Calculated properties

At the PET-MAD (a learned potential) level, a Σ11(113) grain boundary in copper, modeled in a 4-fold cell with carbon in interstice 1, the host atom at the large-volume site replaced by carbon and the one at the small-volume site removed shows a segregation energy per defect of -0.581 eV, a boundary energy of 0.133 J/m² and an excess volume of 0.625 Å.

According to PET-MAD (a learned potential, unrelaxed), Ga_Si in the film at the a-Ti0.33(Si,Ge)0.67/Si0.5Ge0.5 interface (sample 4, site 8, neighbors: 4 Ti, 3 Ge, 1 Si) has a segregation energy from the bulk of 0.261 eV.

At the r2SCAN level, a (10-15) grain boundary in Ru with S in hole 1 shows a segregation energy per defect of -2.13 eV, a boundary energy of 0.869 J/m², an excess volume of 0.542 Å and a specific resistance of 0.6289 fΩ m².

At the kinetic Monte Carlo on r2SCAN (our DFT code) level, O-covered Zr(0001) prepared by dosing 3 L of O2 at 350 K shows an oxygen coverage of 0.095 ML.

According to HSE06+SOC, S for Ge in plane 5 (site 8, with 1 Ge and 3 Si as neighbours) at a contact of amorphous Ti0.50(Si,Ge)0.50 on Si0.5Ge0.5, wide sample 3 has a segregation energy from the bulk of -0.702 eV and a shift of the electron barrier of -0.655 eV.

At the r2SCAN (our DFT code) level, O* on strained Ni(111) (ε = -2.5%) shows a O adsorption energy at 1/4 ML of -2.30 eV and a change in work function at 1/4 ML of 0.88 eV.

At the r2SCAN level, a Σ17(530) grain boundary in Cu with O in hole 1 shows a segregation energy per defect of -1.20 eV, a boundary energy of 0.426 J/m², an excess volume of 0.442 Å and a specific resistance of 0.4657 fΩ m².

According to PET-MAD (a learned potential), oxygen adsorbed on a single atomic layer of platinum over osmium on iridium (111) subjected to +6% strain has a O adsorption energy at 1/4 ML of -1.99 eV, a O adsorption energy from 1/4 to 1/2 ML of -1.49 eV, a O adsorption energy from 1/2 to 1 ML of -0.441 eV and a upright O vibration at 1/4 ML of 365 cm⁻¹.

At the PET-MAD (a learned potential) level, thallium diffusing by the O-Si⁴⁺-O route where SiO2 meets the Si(001) substrate (interface model A, around site 10, Si-O-Si bridging angles 134° and 118°) shows an energy change in the hop of 3.44 eV and a migration barrier of 3.47 eV.

According to HSE06 (VASP, on a learned potential's structure), Tl hopping along O-Al(for Si⁴⁺)-O at a rough Si(001)/SiO2 interface (around 19: Si-O-Si 142° and 132°) with charge -1 has a formation energy relative to the atom in crystalline Si and a host with the same charge of -1.67 eV and a migration barrier of 0.0358 eV.

According to PET-MAD (a learned potential, unrelaxed), Sb for Si in the film (site 1, with 1 Ti and 4 Si as neighbours) at a contact of amorphous Ti0.50Si0.50 on Si, sample 22 has a segregation energy from the bulk of -0.455 eV.

According to LDA (SIESTA, on a learned potential's structure, single-ζ), a Σ3(112) grain boundary in Cu has a specific resistance of 0.1017 fΩ m².

According to a tunnelling model on HSE06+SOC, a substitutional sulfur impurity at the amorphous-Co0.50Si0.50-on-Si contact (sample 2, atomic plane 2, Si site 4, first shell of 1 Co and 4 Si) has a log10 of the contact resistivity in Ω cm² of -9.27.

According to r2SCAN, a Ru (20-23) GB with a compressed-site vacancy and with O segregated to interstice 1 and S to the expanded substitutional site has a segregation energy per defect of -2.23 eV, a boundary energy of -0.305 J/m², an excess volume of 1.03 Å and a specific resistance of 0.856 fΩ m².

At the PET-MAD (a learned potential) level, P migration along O-Si⁴⁺-O at the Si(110)/SiO2 interface (model C, around site 22, Si-O-Si angles 138° and 155°) shows a formation energy relative to the atom in crystalline Si of 2.63 eV and an energy change in the hop of 1.71 eV.

According to PET-MAD (a learned potential), a Σ5(310) grain boundary in Mo with C in hole 3 has a segregation energy per defect of -2.15 eV, a boundary energy of -0.555 J/m² and an excess volume of 0.377 Å.

At the PET-MAD (a learned potential) level, Si hopping along Si⁰-Si³⁺-O at a rough Si(001)/SiO2 interface (entry 25: Si-Si 2.37 Å, Si-O-Si 141°) shows a formation energy relative to the atom in crystalline Si of 3.40 eV and an energy change in the hop of -0.469 eV.

According to r2SCAN, a clean Σ9(221) boundary in iridium has a boundary energy of 1.27 J/m², an excess volume of 0.300 Å and a specific resistance of 0.6218 fΩ m².

According to r2SCAN (VASP, relaxed), P for Si in plane 4 (site 1, with 4 Si as neighbours) at a contact of amorphous Ti0.33Si0.67 on Si, sample 3 has a segregation energy from the bulk of -0.417 eV, a shift of the electron barrier of -0.942 eV and a volume added by the dopant of -1.77 Å³.

At the PET-MAD (a learned potential, grain ang: 18, relaxed ang: 13) level, a Σ3(112) grain boundary in Mo with C at interstitial site 2 and substitutional S at the tight site, in a 2-fold supercell shows a segregation energy per defect of -0.598 eV, a boundary energy of -0.195 J/m² and an excess volume of 0.757 Å.

According to r2SCAN (our DFT code, on a learned potential's structure, coarse mesh), a Σ5(210) grain boundary in Cu, second form, with C in hole 2 and O for its roomy atom has a segregation energy per defect of -0.871 eV and a boundary energy of 0.112 J/m².

At the PET-OMATPES (a learned potential) level, a Σ19(331) grain boundary in Co with substitutional C at the loose site shows a segregation energy per defect of -0.734 eV, a boundary energy of 0.506 J/m² and an excess volume of 0.244 Å.

At the PET-MAD (a learned potential) level, O adsorbed on monolayer Re on Ru/Os(0001) shows a O adsorption energy at 1/4 ML of -4.40 eV, a O adsorption energy from 1/4 to 1/2 ML of -4.43 eV, a O adsorption energy from 1/2 to 1 ML of -3.80 eV and a upright O vibration at 1/4 ML of 524 cm⁻¹.

According to PET-MAD (a learned potential), As diffusion along Si⁴⁺–N_O–Si⁴⁺ in a-SiO2 (model G, crossing 21, ∠Si–O–Si = 130°) has a formation energy relative to the atom in crystalline Si of 1.81 eV and a migration barrier of 0.179 eV.